Calculated properties

compound; space group; case; theory; result
CuSnS3; R-3; uniaxially strained by -2.25% along [0001]; r²SCAN+D3(BJ); electronic density of states near the Fermi level (within about 0.2 eV) 0.707 states/eV per atom
Co3NiMn4; Im-3m; -; HISS; "electronic density of states near the Fermi level (within about 0.2 eV) 0.615 states/eV per atom; spin polarization near the Fermi level -64.98 %; max. atomic spin moment ms 4.139 Bohr magnetons"
LaPtSb; I41md; -; MS-PBEl; electronic density of states near the Fermi level (within about 0.2 eV) 0.517 states/eV per atom
HfTaAl2; Cmmm; at the lattice parameters of TiTaAl2; SCAN; "electronic density of states near the Fermi level (within about 0.2 eV) 0.500 states/eV per atom; average Fermi velocity 5.491 10⁵ m/s"
Cu3AsTe2Se2; C2; +3% [001] uniaxial strain, lateral dimensions fixed; r2SCAN; "electronic density of states near the Fermi level (within about 0.2 eV) 0.335 states/eV per atom; strain energy per atom 5.454 meV/atom; uniaxial stress (+ tensile, − compressive) 2.346 GPa"
VW2NbC4; Cmmm; -; LDA; electronic density of states near the Fermi level (within about 0.2 eV) 0.492 states/eV per atom
TaNb2W3; Amm2; -; MS-PBEl; electronic density of states near the Fermi level (within about 0.2 eV) 0.653 states/eV per atom
Ti2AlN; P63/mmc; -0.5% biaxial strain in the (0001) plane; MS-B86bl; "electronic density of states near the Fermi level (within about 0.2 eV) 0.443 states/eV per atom; strain energy per atom 0.735 meV/atom; half-trace of the in-plane stress tensor (compression negative) -1.677 GPa"
PtAu; R-3m; -; BLYP; "electronic density of states near the Fermi level (within about 0.2 eV) 0.618 states/eV per atom; average Fermi velocity 6.174 10⁵ m/s"
Ta2SiGe; P2/m; -; N12; "electronic density of states near the Fermi level (within about 0.2 eV) 0.424 states/eV per atom; average Fermi velocity 7.531 10⁵ m/s"
SrCaPd2Ga2; P-3m1; at the lattice parameters of SrCaAu2Ga2; LDA; electronic density of states near the Fermi level (within about 0.2 eV) 0.640 states/eV per atom
W4PdSi5; P4/mmm; -; r2SCAN; electronic density of states near the Fermi level (within about 0.2 eV) 0.656 states/eV per atom
TaNiRhZn; I-4m2; at the lattice parameters of TaIrRhZn; r²SCAN+rVV10; "electronic density of states near the Fermi level (within about 0.2 eV) 0.681 states/eV per atom; average Fermi velocity 2.276 10⁵ m/s; max. atomic spin moment ms 0.000 Bohr magnetons"
HfSn2Te6; P-3m1; +1% equibiaxial strain in (0001); HSE06+D3(BJ); "electronic density of states near the Fermi level (within about 0.2 eV) 0.151 states/eV per atom; strain energy per atom 1.433 meV/atom; half-trace of the in-plane stress tensor (compression negative) 0.881 GPa"
BaIrZn3; I4mm; -; r²SCAN+SOC; electronic density of states near the Fermi level (within about 0.2 eV) 0.458 states/eV per atom
TiRhAg2; I4/mmm; -; LDA; "electronic density of states near the Fermi level (within about 0.2 eV) 0.413 states/eV per atom; average Fermi velocity 4.121 10⁵ m/s"